Ca2LaGe4 (Immm) by r²SCAN -> average Bader volume per Ca atom 14.9 Å3, average Bader volume per La atom 24.3 Å3, average Bader volume per Ge atom 28.8 Å3
Hf2NiRuSb2 (I-42d, tetragonal) by r2SCAN + SOC -> Eg (r2SCAN+SOC) 0.57 eV
Ba5Sn2Te2 (Cmce) by HSE06 -> theoretical lowest direct bandgap 0.84 eV, bandgap calculated with spin–orbit coupling (SOC) 0.81 eV, theoretical direct band gap with SOC 0.84 eV
LaMnFeC2 (I-4m2) by HSE06 -> theoretical Eg 0.00 eV
NpIn3 (Pm-3m, cubic) by r²SCAN -> average partial charge on neptunium by Bader partitioning 1.10 e, average partial charge on indium by Bader partitioning -0.37 e
LuBiO3 (C2/c) by r²SCAN -> pressure coefficient of the band gap dE_g/dP -39.9 meV/GPa, theoretical change in band gap per unit volumetric strain 2.95 eV, theoretical change in the smallest direct energy gap per unit volumetric strain 2.87 eV, bulk modulus B 74.0 GPa
Mg2Pt3Sb (R-3m, rhombohedral) by r²SCAN -> density of states at the Fermi level 0.37 per eV per atom
ScMgIr2 (P4/mmm, tetragonal) by r²SCAN -> density of states at the Fermi energy including spin-orbit interaction 0.33 per eV per atom, cohesive energy Ec including the spin-orbit interaction 5.36 eV per atom